{"formula": "alpha-gallium sesquioxide", "sg": "R-3c", "case": "As_O, charge +5, As relaxed off the site, like an interstitial beside a vacancy", "xc": "HSE06", "remark": "rough, as a distortion around the defect is nearly unstable", "radial force constant for the shortest As–O contact (counting O atoms neighbouring As or its unrelaxed site) [eV/Å²]": 24.0, "As–O stretching force constant for the 2nd nearest O atom among the neighbors of As and of its initial site [eV/Å²]": 18.8, "stretching constant k(As–O) for the 3rd nearest O among atoms neighboring As or its starting site [eV/Å²]": 1.1, "radial force constant for the shortest As–Ga contact (counting Ga atoms neighbouring As or its unrelaxed site) [eV/Å²]": 5.3, "As–Ga stretching force constant for the 2nd nearest Ga atom among the neighbors of As and of its initial site [eV/Å²]": 2.6, "stretching constant k(As–Ga) for the 3rd nearest Ga among atoms neighboring As or its starting site [eV/Å²]": 2.4}